First-principles data

When a vacancy–H defect pair (V(As)–H(i)) in AlAs (charge state -2) is calculated with DFT-r2SCAN (remark: such values missed their lab check; one k-point can split like atoms by about 0.3 eV), the initial-state As 3d core-level binding-energy shift relative to the perfect crystal, averaged over 2 atoms 2.9 Å from the defect center is -0.91 eV, the As 3d initial-state CLS (binding-energy scale, perfect-crystal reference) of one atom at a distance of 3.3 Å from the defect centre is -0.84 eV, the initial-state As 3d core-level binding-energy shift relative to the perfect crystal, averaged over 2 atoms 4.1 Å from the defect center is -0.56 eV, the initial-state As 3d core-level binding-energy shift relative to the perfect crystal, averaged over 2 atoms 4.4 Å from the defect center is -0.74 eV, the mean As 3d BE shift vs. defect-free bulk in the initial-state approximation (2 atoms 4.7 Å from the defect centre, lower-valued of 2 groups at this distance) is -0.49 eV and the initial-state As 3d core-level binding energy shift relative to the pristine crystal for an atom 4.7 Å from the defect center (higher value of 2 inequivalent site types at that distance) is -0.36 eV.